Simulation summary

Ga3Ca2 (Fdd2)
functional: DFT (r2SCAN)
interband ε2 (0.5 eV): 64
interband ε2 (0.75 eV): 40
interband ε2 (1 eV): 36
interband ε2 (1.25 eV): 35
interband ε2 (1.5 eV): 34
interband ε2 (2 eV): 23

Au15Pd2Ba2 (R-3m)
functional: DFT (r2SCAN)
interband ε2 (3 eV): 9.7
interband ε2 (5 eV): 4.6

Ga4MgSr5 (P4/mmm)
functional: DFT (r2SCAN)
nearest neighbours (Sr–Ga): 3.32 Å
nearest neighbours (Sr–Mg): 3.66 Å

TcRb2O4 (Pnma)
functional: DFT (r2SCAN)
volume: 20 Å³/atom

CH6ClN2NaO2 (Pmn21)
functional: r2SCAN+rVV10
electron effective mass: 0.58 m_e

Ga2MnBaGe (P4/mmm)
functional: DFT (r2SCAN)
nearest neighbours (Mn–Ge): 2.38 Å
nearest neighbours (Mn–Ga): 2.41 Å
nearest neighbours (Ba–Ga): 3.39 Å

ZnNi12Sb3 (P4/mmm)
functional: DFT (r2SCAN)
formation energy: -0.1 eV/atom

holmium hydride oxide (HoHO) (F-43m)
functional: DFT (r2SCAN)
remark: 4f levels left out
theoretical band gap: 4.2 eV

ZnAlF5 (C2/c)
functional: hybrid DFT (HSE06)
theoretical least direct gap: 8.09 eV
theoretical band gap with spin-orbit coupling: 8.01 eV

Ru5Mn2Cr (Cm)
functional: DFT (r2SCAN)
states at the Fermi level: 0.90 per eV per atom

Au3Pd2La (P6/mmm)
functional: DFT (r2SCAN)
absorption of a small sphere in water (400 to 700 nm): 18 μm²/μm³
absorption of a small sphere in water (700 to 1350 nm): 5.1 μm²/μm³

Na3Cr3USe8 (R-3m)
functional: DFT (r2SCAN)
mean Bader basin volume (Na): 9.7 Å³
mean Bader basin volume (Cr): 11.1 Å³
mean Bader basin volume (U): 19.8 Å³
mean Bader basin volume (Se): 32.7 Å³

BiMgSrF (P4/nmm)
functional: r2SCAN+rVV10
electrons per atom (filled shells, Bi 6s): 1.8
band centre from the valence band top (filled shells, Bi 6s): -10.42 eV
electrons per atom (filled shells, Bi 6p): 4.9
band centre from the valence band top (filled shells, Bi 6p): -1.78 eV
electrons per atom (filled shells, F 2p): 5.8
band centre from the valence band top (filled shells, F 2p): -6.25 eV

GaInMg (Amm2)
functional: DFT (r2SCAN)
bulk modulus: 50 GPa

InPt2Gd (P63/mmc)
functional: DFT (r2SCAN)
magnetisation: 1.03 T
spin polarisation at Fermi level: 12 %

Ti2ZrGe (Cmcm)
functional: DFT (r2SCAN)
elastic constant (C44): 81.6 GPa
elastic constant (C55): 106 GPa
elastic constant (C66): 84.3 GPa